Simulation summary

optB88-vdW on rev-vdW-DF2 geometries predicts that an ordered monolayer of the carboxylic acid C11H5F17O2 (R-COOH → RCOO* + H*, R = 1H,1H,2H,2H-perfluorodecyl, H* on a surface anion) on bare tetragonal SrTiO3(001), TiO2-ended (remark: not checked against measurements; a small difference, which magnifies errors) has a reaction energy ΔE$_r$ per molecule inserted into the monolayer (from 1.65 to 2.20 molecules/nm², negative if downhill) of -2.2 eV and a reaction energy ΔE$_r$ per molecule inserted into the monolayer (from 2.20 to 3.30 molecules/nm², negative if downhill) of -3.5 eV.
optB88-vdW on rev-vdW-DF2 geometries predicts that an ordered monolayer of the carboxylic acid C13H10O2 (R-COOH → RCOO* + ½ H2, R = biphenyl-4-yl) on bare RuAl(110) (remark: not checked against measurements; r2SCAN+rVV10's magnetism here may be an artefact; a small difference, which magnifies errors) has a reaction energy ΔE$_r$ per molecule inserted into the monolayer (from 3.19 to 3.99 molecules/nm², negative if downhill) of -2.7 eV.